{"formula": "Ti2Pt2S5O3", "sg": "Cm", "xc": "mBEEF", "remark": "doubtful: it includes the strain energy of another functional's geometry", "enthalpy of mixing ΔH_mix from the I41md end members TiPtO4 and TiPtS4 [meV/atom]": -7.254}
{"formula": "Mg3WN3", "sg": "Cmcm", "case": "(001) facet, 4.4 Å thick film", "xc": "hybrid DFT (HSE06)", "theoretical min. direct gap [eV]": 0.774}
{"formula": "In2Al4N3P3", "sg": "Cm", "case": "Se substituting for P (next to 2 Al and 2 In), 8.33% Se", "xc": "DFT (r2SCAN)", "unit-cell edge length a [Å]": 18.56, "b-axis lattice constant [Å]": 3.546, "length of lattice vector c [Å]": 6.089, "average of the 4 shortest interatomic distances from the doping site [Å]": 2.483, "relative change in volume per atom [%]": 0.816}
{"formula": "Pd2SbTe3", "sg": "P-3", "case": "neutral interstitial tellurium (Te_i), 36-atom simulation cell", "xc": "DFT (PBEsol)", "N(E) within ~0.4 eV of E_F [states/eV per atom]": 0.513}